* monoclinic SrMg2Al2N4 (Cm): r²SCAN bulk over shear modulus 1.53, longitudinal sound speed 8.37 km/s, transverse sound speed 4.94 km/s, mean sound speed 5.47 km/s, Debye temperature 706 K, minimum lattice thermal conductivity 1.9 W/(m K)
* triclinic GaBrF (P-1): r2SCAN+SOC valence spin splitting 0.00 meV, valence spin splitting coefficient α 0.00 eV Å, conduction spin splitting 0.00 meV, conduction spin splitting coefficient α 0.00 eV Å
* monoclinic Mg8Pd2Pt (C2/m): r²SCAN absorption of a small sphere in water (400 to 700 nm) 24 μm²/μm³, absorption of a small sphere in water (700 to 1350 nm) 2.5 μm²/μm³
* C16H12BrN3S (P-1): r2SCAN+rVV10 shifted to the HSE06 gap refractive index at long wavelengths 2.16, electronic permittivity 4.68, refractive index at 589 nm 1.96, birefringence at long wavelengths 1.151, birefringence at 589 nm 1.108, onset of direct absorption at 1 per μm 1.70 eV